Calculated properties

InS, two-dimensional crystal, 2L, θ = 180°, S atop In by DFT-HSE06 -> conduction band minimum below the vacuum level 4.3 eV
SnSe2, two-dimensional crystal, bilayer, parallel stacking, Se above subsurface Se by HSE06@PBE -> conduction band minimum below the vacuum level 5.1 eV
Sb2SSeTe, two-dimensional crystal by PBE+D3 (remark: doubtful) -> conduction band minimum below the vacuum level 4.9 eV
InSe, two-dimensional crystal, 2L, θ = 180°, Se atop In by PBEsol+D3(BJ) -> conduction band minimum below the vacuum level 4.5 eV
SbBiSeTe2, two-dimensional crystal, bilayer, parallel stacking, Te over Se by PBEsol+D3 (remark: doubtful) -> conduction band minimum below the vacuum level 4.5 eV
WSe2, two-dimensional crystal by r2SCAN+rVV10 -> conduction band minimum below the vacuum level 3.5 eV
BiSbTe3, two-dimensional crystal, bilayer, 0° twist, Te atop Te by PBE+D3(BJ) -> conduction band minimum below the vacuum level 4.3 eV
ScBiSe2Te, two-dimensional crystal, 2L, θ = 180°, Te atop Sc by DFT (LDA) (remark: doubtful) -> conduction band minimum below the vacuum level 6.2 eV